| formula | case | theory | remark | result |
|---|---|---|---|---|
| amorphous indium-gallium oxide (1:1 In:Ga) | O atom (neighbours Ga at 1.81 Å (which has 4 O), In at 2.08 Å (5 O), In at 2.20 Å (6 O); 2.58 Å from the defect) at interstitial H (charge -1; as H on metal; nearest metals In at 1.8 Å, Ga at 2.7 Å, In at 2.8 Å, Ga at 2.9 Å and Ga at 3.1 Å) | r2SCAN | not checked against measurements; a learned potential made the glass; usually not the lowest form at this charge; without the cell's charged background, about 0.2 eV higher per unit of positive charge; with the core hole its sign may differ | initial-state oxygen 1s core-electron binding energy minus its mean value in the film without defects -0.43 eV; defect-induced initial-state shift in the O 1s binding energy of the same atom -0.39 eV |
| free-standing HfO₂ slab (parent phase: cubic Fm-3m, orientation: (100), cation layers: 5) | clean surface, symmetry-constrained | r2SCAN+rVV10 | not checked against measurements; keeps its phase only while its symmetry is held; the k-mesh can miss a band edge | energy from the valence band maximum to the vacuum level (average of both surfaces) 7.57 eV; electron affinity referenced to the mean vacuum level of the two surfaces 3.76 eV; theoretical energy band gap (counting any surface states) 3.81 eV |